rev-vdW-DF2 gives SiH₃SiH* → SiH₃* + SiH* on the Sc/Si-terminated ScSi(010) surface (lattice parameters c < a < b) (remark: this method missed its lab check; the saddle has no imaginary mode on a rigid slab) an activation energy (E_a) relative to the adsorbed reactant state of 0.31 eV.
rev-vdW-DF2 gives the surface reaction Ir(hfac)(CO)₂* -> Ir(hfac)(CO)* + CO* over the (111) facet of Ir precovered with 5.0 O per nm² (1.61 nm² cell, hfac: hexafluoroacetylacetonate) (remark: this method missed its lab check on clean surfaces' barriers) an activation energy (E_a) relative to the adsorbed reactant state of 0.45 eV, an E_TS relative to the gas-phase reactant of -1.95 eV and a ΔΔE_TS (covered − clean, each vs. gas phase) of 0.58 eV.
optB88-vdW//rev-vdW-DF2 predicts that the CH₃CH(CH₃)NH₂* → CH₃CH(CH₃)NH* + H* step on the (101) face of Al/Cu-terminated θ-CuAl₂ (remark: the same calculation in rev-vdW-DF2 missed its lab check) has an activation energy (E_a) relative to the adsorbed reactant state of 1.01 eV and an E_TS relative to the gas-phase reactant of -0.19 eV.
r2SCAN+rVV10//rev-vdW-DF2 predicts that the surface reaction HCO_ads → CH_ads + O_ads on Mo(110) with 10.7 × 10¹⁴ cm⁻² of preadsorbed O (1.12 nm² cell) (remark: the same calculation in rev-vdW-DF2 missed its lab check on clean surfaces' barriers; the layer has a lower arrangement that the search missed) has an activation energy (E_a) relative to the adsorbed reactant state of 0.63 eV, a reverse barrier referenced to the products adsorbed separately of 2.07 eV and a ΔΔE_TS (covered − clean, each vs. gas phase) of 0.77 eV.
r2SCAN+rVV10//rev-vdW-DF2 predicts that the decomposition CH₃C(CH)CH₂* → CH₃CCH₂* + CH* on CuAl(001) in its η2 phase (Al/Cu-terminated, axes b < c < a) (remark: the same calculation in rev-vdW-DF2 missed its lab check) has an activation energy (E_a) relative to the adsorbed reactant state of 2.34 eV.
RPBE//rev-vdW-DF2 predicts that the elementary step CCHCHCHCCHCHC* + * → CHCHCCHCHC* + CHC* on Pt(111) has an activation energy (E_a) relative to the adsorbed reactant state of 1.17 eV.
rev-vdW-DF2 predicts that the reaction AlCl₂F* → AlCl₂* + F* on Al/Ir-terminated IrAl(110) precovered with 11.7 F per nm² (1.02 nm² cell) (remark: this method missed its lab check on clean surfaces' barriers; the surface itself rearranges; an adsorbed state may be short-lived; the layer has a lower arrangement that the search missed; the layer rearranges into a higher form than its reference, and a lower one may exist; may include a further rebuilding of the surface; only an estimate, as no saddle converged) has an activation energy (E_a) relative to the adsorbed reactant state of 1.50 eV.
r2SCAN+rVV10//rev-vdW-DF2 gives the reaction Si2H6* → SiH3SiH2* + H* on Co/Si-terminated CoSi(100) precovered with 3.4 CH2CHCH2 per nm² (1.17 nm² cell) (remark: the same calculation in rev-vdW-DF2 missed its lab check on clean surfaces' barriers; the layer rearranges into a higher form than its reference, and a lower one may exist; an adsorbed state may be short-lived; it may split as it lands; the slab's lower magnetic state isn't used) an activation energy (E_a) relative to the adsorbed reactant state of 0.09 eV.
r2SCAN+rVV10//rev-vdW-DF2 predicts that the reaction Si₃H₈* → SiH₃SiH₂* + SiH₃* on Si-terminated NbSi₂(101̄2) whose surface already holds 7.8 CH₃O per nm² (1.53 nm² cell) (remark: the same calculation in rev-vdW-DF2 missed its lab check on clean surfaces' barriers; the surface itself rearranges; an adsorbed state may be short-lived; it may split as it lands; only an estimate, as no saddle converged) has an activation energy (E_a) relative to the adsorbed reactant state of 2.80 eV.
optB88-vdW//rev-vdW-DF2 gives the H-transfer step from adsorbed CHC to the Rh(100) surface, CHC* → C2* + H* (remark: the same calculation in rev-vdW-DF2 missed its lab check) an activation energy (E_a) relative to the adsorbed reactant state of 1.49 eV.
RPBE//rev-vdW-DF2 predicts that the reaction Ru(CH2CHCH2)2(cod)* → Ru(CH2CHCH2)2* + cod* on Ru(0001) precovered with 7.5 O per nm² (1.59 nm² cell, cod: 1,5-cyclooctadiene) (remark: the reactant is unbound in this method, so this means little) has an activation energy (E_a) relative to the adsorbed reactant state of 1.90 eV.
optB88-vdW//rev-vdW-DF2 gives TaBr(ad) → Ta(ad) + Br(ad) on the Al-terminated Al₃Ta(110) slab pre-dosed with 2.9 I per nm² (1.4 nm² cell) (remark: the same calculation in rev-vdW-DF2 missed its lab check on clean surfaces' barriers; an adsorbed state may be short-lived) an activation energy (E_a) relative to the adsorbed reactant state of 0.35 eV and a reverse barrier referenced to the products adsorbed separately of 0.25 eV.